{"compound": "alpha-iron", "system": "(001) surface plane, 4.2 Å thick layer", "method": "PBE", "density of states within about 0.2 eV of the Fermi level [states/eV per atom]": 1.241, "spin polarisation near the Fermi level [%]": -69.63, "largest spin moment on one atom [μB]": 2.910}
{"compound": "IrCoNiSi6", "space_group": "I4mm", "method": "revPBE", "density of states within about 0.2 eV of the Fermi level [states/eV per atom]": 0.278}
{"compound": "tetragonal CuSnO2", "space_group": "#99", "system": "2D form, layer count 2", "method": "PBEsol", "remark": "doubtful", "density of states within about 0.2 eV of the Fermi level [states/eV per atom]": 0.332}
{"compound": "tetragonal ThCo2As2", "space_group": "#129", "method": "LDA", "density of states within about 0.2 eV of the Fermi level [states/eV per atom]": 0.474, "spin polarisation near the Fermi level [%]": -4.24, "largest spin moment on one atom [μB]": 0.664}
{"compound": "orthorhombic MnFe2", "space_group": "#69", "system": "(001) surface plane, 18.1 Å thick layer", "method": "r2SCAN", "remark": "doubtful", "density of states within about 0.2 eV of the Fermi level [states/eV per atom]": 1.318, "spin polarisation near the Fermi level [%]": -8.62, "largest spin moment on one atom [μB]": 2.796}
{"compound": "monoclinic BaHgPb", "space_group": "#12", "system": "(001) surface plane, 12.2 Å thick layer", "method": "PBEsol", "density of states within about 0.2 eV of the Fermi level [states/eV per atom]": 0.490}
{"compound": "tetrataenite (NiFe)", "method": "LDA", "density of states within about 0.2 eV of the Fermi level [states/eV per atom]": 0.721, "mean Fermi velocity [10⁵ m/s]": 3.923, "spin polarisation near the Fermi level [%]": -19.26, "largest spin moment on one atom [μB]": 2.398, "experiment": "Fe0.5Ni0.5 (alloy, Fm-3m): ordered moment 2.6 μB (for Fe, neutron diffraction and magnetometry)"}
{"compound": "HgTe", "space_group": "I-4m2", "method": "r²SCAN+rVV10", "density of states within about 0.2 eV of the Fermi level [states/eV per atom]": 0.369, "mean Fermi velocity [10⁵ m/s]": 11.58}
{"compound": "rhombohedral ZrTaC2", "space_group": "#166", "system": "(11-20) surface plane, 8.0 Å thick layer", "method": "PBEsol", "density of states within about 0.2 eV of the Fermi level [states/eV per atom]": 0.295}
{"compound": "orthorhombic La2Ni2Ga3Al", "space_group": "#65", "method": "PBE", "density of states within about 0.2 eV of the Fermi level [states/eV per atom]": 0.751, "shear modulus (Hill average) [GPa]": 43.63, "Young's modulus (Hill average) [GPa]": 111.3}
{"compound": "tetragonal Th2Ga", "space_group": "#140", "system": "(101) surface plane, 9.1 Å thick layer", "method": "r²SCAN+D4", "density of states within about 0.2 eV of the Fermi level [states/eV per atom]": 1.057}
{"compound": "CrB-type calcium monosilicide", "space_group": "#63", "system": "(100) surface plane, 13.5 Å thick layer", "method": "LDA", "density of states within about 0.2 eV of the Fermi level [states/eV per atom]": 0.525}